First-principles data

Crystal; Symmetry; System; Method; Result
L12 Ni3Pt; -; -; PBE; "near-Fermi-level density of states (DOS, window half-width ≈ 0.2 eV) 1.583 states/eV per atom; mean Fermi speed 2.604 10⁵ m/s; spin polarisation near the Fermi level -62.23 %; maximum atom-resolved spin moment 0.712 Bohr magnetons"
RbO4Cl; F-43m; (001)-plane biaxial strain: +1.2%; PBE0@PBE; calculated electronic band gap 7.75 eV
GeSc2SeTe3; Imm2; (100)-plane biaxial strain: +3%; PBE; volume per atom 29.6 Å³/atom
TaWO4; P-421m; -; PBE+U; near-Fermi-level density of states (DOS, window half-width ≈ 0.4 eV) 0.375 states/eV per atom